RPBE + dilute-defect thermodynamics run on Ni5Al3 [Cmmm], Ni on Al's site, the 2b Al site, with the a axis shorter than b (remark: not checked against measurements) finished: effective energy of formation of the defect at low temperature, stoichiometric crystal = 0.43 eV
RPBE + dilute-defect thermodynamics run on cubic Al₂Y [Fd-3m], antisite aluminum on the yttrium sublattice (remark: not checked against measurements) finished: effective energy of formation of the defect at low temperature, stoichiometric crystal = 1.64 eV
PBEsol + dilute-defect thermodynamics run on monoclinic Al₈Mo₃ [C2/m], native aluminum interstitial, beta = 101° (remark: not checked against measurements; a host atom left its site as it relaxed; may not be converged with the cell's size) finished: effective energy of formation of the defect at low temperature, stoichiometric crystal = 3.70 eV
RPBE + dilute-defect thermodynamics run on orthorhombic Al₂Ti [Cmmm], antisite titanium on the aluminum sublattice, Al site at Wyckoff position 2b, cell with a < b (remark: not checked against measurements; it's magnetic in only some functionals) finished: effective energy of formation of the defect at low temperature, stoichiometric crystal = 1.05 eV
RPBE + dilute-defect thermodynamics run on trigonal Cu₂Al₃ [P-3m1], native copper interstitial (remark: not checked against measurements; defects are too plentiful for the dilute model) finished: effective energy of formation of the defect at low temperature, stoichiometric crystal = 0.31 eV
PBEsol + dilute-defect thermodynamics run on orthorhombic ZrAl [Cmcm], native zirconium interstitial, with one aluminum atom dislodged from its original site (remark: not checked against measurements; may depend on the cell's size) finished: effective energy of formation of the defect at low temperature, stoichiometric crystal = 3.38 eV
RPBE + dilute-defect thermodynamics run on orthorhombic hafnium monosilicide (HfSi) [Pnma], native silicon interstitial (remark: not checked against measurements) finished: effective energy of formation of the defect at low temperature, stoichiometric crystal = 4.49 eV
RPBE + dilute-defect thermodynamics run on orthorhombic titanium disilicide (TiSi₂) [Fddd], antisite silicon on the titanium sublattice, a < b < c (remark: not checked against measurements) finished: effective energy of formation of the defect at low temperature, stoichiometric crystal = 2.78 eV
PBEsol + dilute-defect thermodynamics run on cubic PdAl [P2₁3], palladium vacancy defect (remark: not checked against measurements) finished: effective energy of formation of the defect at low temperature, stoichiometric crystal = 1.65 eV
PBEsol + dilute-defect thermodynamics run on rhombohedral Al₅Mo [R-3c], antisite molybdenum on the aluminum sublattice, Wyckoff position 12c (Al) (remark: not checked against measurements) finished: effective energy of formation of the defect at low temperature, stoichiometric crystal = 2.16 eV
PBEsol + dilute-defect thermodynamics run on cubic Al₃Li [Pm-3m], native aluminum interstitial, with one lithium atom dislodged from its original site (remark: not checked against measurements; defects are too plentiful for the dilute model) finished: effective energy of formation of the defect at low temperature, stoichiometric crystal = 2.18 eV
PBEsol + dilute-defect thermodynamics run on cubic platinum dialuminide (PtAl₂) [Fm-3m], aluminum vacancy defect (remark: not checked against measurements) finished: effective energy of formation of the defect at low temperature, stoichiometric crystal = 2.17 eV
r2SCAN + dilute-defect thermodynamics run on cubic Al₂Lu [Fd-3m], antisite aluminum on the lutetium sublattice (remark: not checked against measurements) finished: effective energy of formation of the defect at low temperature, stoichiometric crystal = 1.71 eV
RPBE + dilute-defect thermodynamics run on tetragonal Ru₂Al₃ [I4/mmm], antisite aluminum on the ruthenium sublattice (remark: not checked against measurements) finished: effective energy of formation of the defect at low temperature, stoichiometric crystal = 1.73 eV
PBEsol + dilute-defect thermodynamics run on OsAl [Pm-3m], interstitial Al (remark: not checked against measurements; a host atom left its site as it relaxed; may not be converged with the cell's size) finished: effective energy of formation of the defect at low temperature, stoichiometric crystal = 6.21 eV
PBEsol + dilute-defect thermodynamics run on tetragonal pentamolybdenum trisilicide (Mo₅Si₃) [I4/mcm], silicon vacancy defect, Wyckoff position 8h, occupied by Si (remark: not checked against measurements) finished: effective energy of formation of the defect at low temperature, stoichiometric crystal = 2.30 eV